{"compound": "MgBeTe2", "space_group": "I-42d", "method": "HSE", "net magnetic moment [μB per atom]": 0.0}
{"compound": "LiBeAs", "space_group": "P4/nmm", "method": "r²SCAN", "net magnetic moment [μB per atom]": 0.0}
{"compound": "Tl2HgGeTe4", "space_group": "I-42m", "method": "r2SCAN+rVV10", "net magnetic moment [μB per atom]": 0.0}
{"compound": "AgZn3", "space_group": "P63/mmc", "method": "r²SCAN", "net magnetic moment [μB per atom]": 0.0}